{"compound": "HfBr2* + H* → HfBr* + HBr* on HfN(100) (Hf/N termination)", "method": "harmonic transition-state theory on r2SCAN+rVV10//rev-vdW-DF2", "remark": "the same calculation in rev-vdW-DF2 missed its lab check on barriers; a lower path, on which other bonds change too, may exist; freeing the products takes more than this barrier; a reactant or product has no intact minimum", "log10 of the forward rate constant in site⁻¹ s⁻¹ at 200 °C and unit coverages": -26.6, "log10 of the forward rate constant in site⁻¹ s⁻¹ at 300 °C and unit coverages": -19.6, "log10 of the forward rate constant in site⁻¹ s⁻¹ at 400 °C and unit coverages": -14.7}
{"compound": "reaction chd* → cyclo[CH2CHCHCHCHCH]* + H* on Ir(111) precovered with 1.9 (MeCp) per nm²", "system": "1.61 nm² cell, chd: 1,3-cyclohexadiene", "method": "harmonic transition-state theory on RPBE//rev-vdW-DF2", "remark": "may be too fast, as any rise to the separated fragments isn't counted", "log10 of the forward rate coefficient in s⁻¹ at 200 °C": 5.5, "log10 of the forward rate coefficient in s⁻¹ at 300 °C": 6.8, "log10 of the forward rate coefficient in s⁻¹ at 400 °C": 7.8}